Simulation summary

trigonal Rb2LiRhBr6 (P-3m1)
functional: r2SCAN+rVV10
remark: without LO-TO splitting
maximum zone-center phonon frequency (no LO-TO splitting): 308 cm⁻¹